{"formula": "ordered In₀.₅Ga₀.₅Te₀.₇₅S₀.₂₅", "sg": "#63", "xc": "DFT-r2SCAN", "ΔEf [eV atom⁻¹]": -0.42}
{"formula": "LaCu2Ga2", "sg": "P4/nmm", "xc": "DFT-r2SCAN", "ΔEf [eV atom⁻¹]": -0.48}
{"formula": "SnNi₅As₂", "sg": "#71", "xc": "MACE-MPA-0 (machine-learned potential)", "ΔEf [eV atom⁻¹]": -0.23}
{"formula": "Al₅Cu₂Co₂Ir", "sg": "#12", "xc": "DFT-r2SCAN", "ΔEf [eV atom⁻¹]": -0.41}
{"formula": "WTa₂O₈", "sg": "#8", "xc": "WC", "remark": "doubtful: it includes the strain energy of another functional's geometry", "ΔEf [eV atom⁻¹]": -2.66}
{"formula": "P2S2Se", "sg": "R-3m", "xc": "PET-OMat-S+D3(BJ) (machine-learned potential)", "ΔEf [eV atom⁻¹]": 0.00}
{"formula": "Sr2TaPt4Si3", "sg": "P-4m2", "xc": "DFT-HSE06", "ΔEf [eV atom⁻¹]": -0.87}
{"formula": "Ta5Nb5Mn2", "sg": "Pmm2", "case": "Pmm2 order with 41% unlike pairs", "xc": "optB88-vdW", "remark": "doubtful: it includes the strain energy of another functional's geometry", "ΔEf [eV atom⁻¹]": -0.02}
{"formula": "NbK₃Se₂Te₂", "sg": "#42", "xc": "DFT-PBEsol", "ΔEf [eV atom⁻¹]": -0.90}
{"formula": "BiLi₅O₅", "sg": "#12", "xc": "DFT-PBEsol", "ΔEf [eV atom⁻¹]": -1.71}
{"formula": "Mn₃NbHf₂", "sg": "#166", "xc": "SCAN", "remark": "doubtful: it includes the strain energy of another functional's geometry", "ΔEf [eV atom⁻¹]": -0.11}
{"formula": "Sc₂S₂Te", "sg": "#164", "xc": "DFT-r2SCAN", "ΔEf [eV atom⁻¹]": -1.83}
{"formula": "ordered Cd₀.₂Mg₀.₈Se₀.₂Te₀.₈", "sg": "#44", "xc": "r2SCAN+rVV10", "ΔEf [eV atom⁻¹]": -0.98}
{"formula": "Mg2Pt3Si", "sg": "R-3m", "xc": "DFT-PBEsol", "ΔEf [eV atom⁻¹]": -0.82}
{"formula": "SbAlPAs", "sg": "Cm", "xc": "MS2", "remark": "doubtful: it includes the strain energy of another functional's geometry", "ΔEf [eV atom⁻¹]": -0.13}
{"formula": "MgBa₄O₅", "sg": "#87", "xc": "DFT-HSE06", "ΔEf [eV atom⁻¹]": -2.41}